We ran r2SCAN+rVV10//rev-vdW-DF2 on the reaction CH3CH(CH2)OH* → CH3C(CH2)OH* + H* on Rh(111) (remark: not checked against measurements; the slab's lower magnetic state isn't used) and found that its ΔE_rxn (species adsorbed separately) is -0.43 eV.
When the dissociation of adsorbed CH3CH2I into adsorbed CH2CH2I and H on CH2CHCH2-precovered Mo(110) (2.7 CH2CHCH2 per nm²) (supercell area of 1.12 nm²) is calculated with RPBE//rev-vdW-DF2 (remark: not checked against measurements), the ΔE_rxn (species adsorbed separately) is 0.19 eV.
We ran r2SCAN+rVV10 on the etch step (*N)SiF3 + PF5(g) → *N(PF4) + SiF4(g) (PF5 breaking the last Si-N back bond; once the site has reacted with 2 HF; the site also has a dative bond) on β-Si3N4(0001) terminated with 6.0 NH2/nm² and 6.0 NH/nm² (1.50 nm² supercell) (remark: not checked against measurements; other bonds change too; the reference surface relaxed to a lower form) and found that its energy of the separated products relative to the separated reactants is -0.10 eV.
When the reaction Ir(CH2CHCH2)(CO)3* + O* → Ir(CH2CHCH2)(CO)2* + CO2* on the Ir(211) surface is calculated with RPBE//rev-vdW-DF2 (remark: this method puts whole depositions too far uphill), the ΔE_rxn (species adsorbed separately) is -1.45 eV.
We ran optB88-vdW//r2SCAN+rVV10 on the reaction O-H* + Hf(MeCp)2Me(OMe) → O-Hf(MeCp)2Me* + MeOH (Hf(MeCp)2Me(OMe) = methoxo(methyl)bis(methylcyclopentadienyl)hafnium) on amorphous SiO2 with 4.1 OH per nm² (1.45 nm² cell) (remark: not checked against measurements; one patch of a glass that a learned potential made; the reference surface relaxed to a lower form; the slab has a lower form) and found that its final-state energy with products adsorbed, relative to reactants at infinite separation is -1.46 eV, its reaction energy to the fully separated products, referenced to the separated reactants is -1.33 eV and its by-product desorption energy is 0.12 eV.
When the reaction H* + H* → H2(g) (recombinative desorption) at the two atoms of the upper terrace's last dimer (Si-H and Si-H) on hydrogen-covered silicon (001)-2×1 surface containing rebonded SB steps (4.73 nm² supercell) is calculated with HSE06-D3(BJ)//r2SCAN+rVV10 (remark: not checked against measurements; a bare dimer is flat rather than buckled in some state), the overall reaction energy, products separated is 2.09 eV, the reaction energy to the adsorbed products, before desorption is 2.04 eV and the product desorption energy is 0.06 eV.
When the reaction CF2C(O)CC(CF)O* → CF2C(O)CCO* + CF* on Cu(111) is calculated with RPBE//rev-vdW-DF2 (remark: not checked against measurements), the ΔE_rxn (species adsorbed separately) is -0.14 eV.
When the reaction Si-C + HF → Si-F + H-C of one molecule with one Si-C bond in organosilicate glass (SiCOH) with 25% of its bridges as Si-CH2-Si (Si32C16O48H32 model) (one bond chosen as representative, 1.86 Å long, coordination 2 O + 2 C at the attacked Si and 2 H + 2 Si at the leaving C, angles to the bond at that C 108°, 110°, 118°) is calculated with PBE0-D3(BJ) on r2SCAN+rVV10 geometries (remark: the same calculation in r2SCAN+rVV10 missed its lab check on reaction energies; the glass is a bond-switching model), the ΔEr with respect to the isolated gas molecule and the empty glass host (exothermic if < 0) is -0.72 eV.
When dissociation of adsorbed SiH2OC(CH3)(CHC(CH3)(O)) into adsorbed acetylacetonate (acac) and adsorbed SiH2 on the Ni/Si-terminated (111) surface of NiSi (acac: acetylacetonate) is calculated with RPBE//rev-vdW-DF2 (remark: not checked against measurements), the ΔE_rxn (species adsorbed separately) is -0.46 eV.
We ran RPBE//rev-vdW-DF2 on the reaction P2* → 2 P* on Ru/Si-terminated CsCl-type RuSi(110) (remark: not checked against measurements) and found that its ΔE_rxn (species adsorbed separately) is 0.18 eV.
When the reaction SiClN(CH3)2* → SiN(CH3)2* + Cl* on Si-terminated C54-TiSi2(111) is calculated with optB88-vdW//rev-vdW-DF2 (remark: not checked against measurements), the ΔE_rxn (species adsorbed separately) is 0.41 eV.
We ran rev-vdW-DF2//r2SCAN+rVV10 on the reaction AlMe3 → AlMe2* + Me* (AlMe3 = trimethylaluminium) at a full inhibitor layer of bis(dimethylamino)dimethylsilane (bound by SiMe2(NMe2)2 → SiC4H12N* + C2H6N*; 1.3 per nm²), less one molecule per cell, on clean W(110) surface (surface cell area 1.48 nm²) (remark: not checked against measurements) and found that its final-state energy with products adsorbed, relative to reactants at infinite separation is -2.10 eV.
We ran HSE06-D3(BJ)//r2SCAN+rVV10 on the reaction [C4H9S]* + Hf(MeCp)2Me2 → Me* + [C4H9S]Hf(MeCp)2Me (Hf(MeCp)2Me2 = dimethylbis(methylcyclopentadienyl)hafnium) at a full inhibitor layer of butanethiol (bound by BuSH + OH* → C4H9S* + H2O; 3.3 per nm²) on amorphous HfO2 with 6.7 OH per 100 Å² of surface (surface cell area 1.19 nm²) (remark: not checked against measurements; in the adsorbed product the ligand only bridges to the surface; one patch of a glass that a learned potential made) and found that its final-state energy with products adsorbed, relative to reactants at infinite separation is 0.47 eV.
When CH3C_ad → CH2C_ad + H_ad on the (010) facet of ScSi terminated by both Sc and Si (axis lengths c < a < b) is calculated with rev-vdW-DF2 (remark: not checked against measurements), the ΔE_rxn (species adsorbed separately) is 0.10 eV.
We ran r2SCAN+rVV10//rev-vdW-DF2 on Mo(NH2)I3* → MoI3* + NH2* on the Mo/N-terminated β-Mo2N(001) surface (remark: this method puts whole depositions too far uphill; the program warned about an electronic state; close to its periodic image, so may depend on the cell's size) and found that its ΔE_rxn (species adsorbed separately) is 0.92 eV.
We ran r2SCAN+rVV10//rev-vdW-DF2 on the reaction Ta(CH2)(CH3)2Cl2* → Ta(CH3)2Cl2* + CH2* on Si-terminated TaSi2(10-12) (remark: this method puts whole depositions too far uphill; the surface itself rearranges) and found that its ΔE_rxn (species adsorbed separately) is -0.19 eV.
We ran optB88-vdW//rev-vdW-DF2 on the surface reaction CHCO_ads → CH_ads + CO_ads over Ru(10-15) (remark: not checked against measurements) and found that its ΔE_rxn (species adsorbed separately) is -0.70 eV.
When the reaction O-H* + Ru(tmm)(CO)3 → O-Ru(CO)3(tmm·H)* (Ru(tmm)(CO)3 = tricarbonyl(trimethylenemethane)ruthenium) at a full inhibitor layer of butylphosphonic acid (bound by BuPO3H2 + OH* → PC4H10O3* + H2O; 4.5 per nm²), less one molecule per cell, on hydroxylated monoclinic ZrO2(-111) with 4.5 bridging OH nm⁻² (surface cell area 1.33 nm²) is calculated with r2SCAN+rVV10 (remark: not checked against measurements; the reference layer relaxed to a lower form), the final-state energy with products adsorbed, relative to reactants at infinite separation is 1.77 eV.
When the reaction [C4H9S]* + W(CO)6 → [C4H9S]W(CO)5* + CO at a full inhibitor layer of butanethiol (bound by BuSH → C4H9S* + ½ H2; 5.6 per nm²), less one molecule per cell, on bare TiN(100) slab (surface cell area 1.78 nm²) is calculated with r2SCAN+rVV10 (remark: not checked against measurements; other bonds change too; the reference layer relaxed to a lower form), the final-state energy with products adsorbed, relative to reactants at infinite separation is 1.69 eV.
We ran r2SCAN+rVV10//rev-vdW-DF2 on cleavage of adsorbed cyclo[CH(SiH)CHCHCHCH] into adsorbed cyclopentadienyl and adsorbed SiH on the Si-terminated Mo3Si(110) surface (remark: not checked against measurements) and found that its ΔE_rxn (species adsorbed separately) is -0.20 eV.
When CHOH(ads) → CH(ads) + OH(ads) on hexagonal MoSi2(10-11) (Si termination) is calculated with RPBE//rev-vdW-DF2 (remark: not checked against measurements), the ΔE_rxn (species adsorbed separately) is -1.18 eV.
When the surface reaction CHCC_ads → CH_ads + C2_ads over Ni(111) is calculated with rev-vdW-DF2 (remark: not checked against measurements), the ΔE_rxn (species adsorbed separately) is 0.22 eV.
When the reaction ScCl2* → ScCl* + Cl* on Al/Sc-terminated Al3Sc(111) is calculated with rev-vdW-DF2 (remark: this method puts whole depositions too far uphill), the ΔE_rxn (species adsorbed separately) is 0.86 eV.
When the reaction Al(N(CH3)2)3Cl* → Al(N(CH3)2)2Cl* + N(CH3)2* on Al-terminated Al3Ta(110) is calculated with r2SCAN+rVV10//rev-vdW-DF2 (remark: this method puts whole depositions too far uphill), the ΔE_rxn (species adsorbed separately) is -1.05 eV.